First-principles data

- amorphous SiO2 with 4.1 OH per nm², band of the Si-O stretch of OH bonded to Hf and Si (one mode per cell) at the reacting site after the step O-H* + O-Hf(OH)3* → (O)2Hf(OH)2* + H2O (earlier: HfCl4 binds at O-H and loses Cl as HCl, then H2O replaces the grafted group's Cl with OH, releasing HCl (three times)), 1.5 nm² cell: PBEsol (remark: not checked against measurements; one small patch, and a learned potential made the glass; the product may have lower forms; rough, from few k-points) IR intensity per cell summed over both in-plane directions 230 km/mol